Simulation summary

Calculations on Y3Al (Pm-3m) with r2SCAN meta-GGA yield a ΔHf of -0.21 eV/atom.
Calculations on orthorhombic Cs2VI3F (Immm, orthorhombic) (uniaxial strain ∥ [010]: +3%, transverse dimensions constant) with HSE06 hybrid DFT yield a net magnetic moment μ of 0.43 μB per atom.